DFT results

Crystal & Symmetry & Functional & Result \\
\hline
LiScTe$_2$ & R$\bar{3}$m, No. 166 & PET-MAD-S 1.6 (machine-learned potential) & atomic volume 26.0 A^3/atom \\
Zn7S4TeSe2 & Cm & Stillinger-Weber (force field) & lowest zone-center optical phonon frequency (negative if imaginary) 52.81 cm⁻¹ \\